First-principles data

KFe3Mo2O11 (P321) by r²SCAN+U → magnetisation with non-collinear order allowed 0.00 T, net magnetisation per magnetic atom with non-collinear spins allowed 0.00 μ_B
Li2Mn3GeO6 (P-31m) by r²SCAN+U → magnetisation with non-collinear order allowed 0.00 T, net magnetisation per magnetic atom with non-collinear spins allowed 0.00 μ_B
cubic ScMo3O6 (Ia-3) by r²SCAN+U → magnetisation with non-collinear order allowed 0.00 T, stabilisation of the most favourable collinear or non-collinear magnetic structure with respect to FM 48 meV per magnetic atom
orthorhombic CuFeO2 (cuprous ferrite) (Amm2) by r²SCAN+U → magnetisation with non-collinear order allowed 0.00 T, net magnetisation per magnetic atom with non-collinear spins allowed 0.00 μ_B
trigonal Cu15Fe3Sc15GaAlTiO38N (P3) by r²SCAN+U → magnetisation with non-collinear order allowed 0.00 T, stabilisation of the most favourable collinear or non-collinear magnetic structure with respect to FM 364 meV per magnetic atom
monoclinic Fe2O3 (iron(III) oxide) (C2/m) by r²SCAN+U → magnetisation with non-collinear order allowed 0.30 T, net magnetisation per magnetic atom with non-collinear spins allowed 0.72 μ_B
cubic K8Os3Nb5O24 (Pm-3m) by DFT-r2SCAN → magnetisation with non-collinear order allowed 0.00 T, net magnetisation per magnetic atom with non-collinear spins allowed 0.00 μ_B
cubic MnCd (Pm-3m) by DFT-r2SCAN → magnetisation with non-collinear order allowed 0.86 T, stabilisation of the most favourable collinear or non-collinear magnetic structure with respect to FM 37 meV per magnetic atom
CaFeCuAs2 (P3m1) by DFT-r2SCAN → magnetisation with non-collinear order allowed 0.00 T, stabilisation of the most favourable collinear or non-collinear magnetic structure with respect to FM 307 meV per magnetic atom
Li8Mn3Hf4O15 (Cm) by r²SCAN+U → magnetisation with non-collinear order allowed 0.00 T, net magnetisation per magnetic atom with non-collinear spins allowed 0.00 μ_B
Mn3TiO6 (P31m) by r²SCAN+U → magnetisation with non-collinear order allowed 0.20 T, net magnetisation per magnetic atom with non-collinear spins allowed 0.60 μ_B
monoclinic RbSrFe3O6 (P21) by r²SCAN+U → magnetisation with non-collinear order allowed 0.00 T, net magnetisation per magnetic atom with non-collinear spins allowed 0.00 μ_B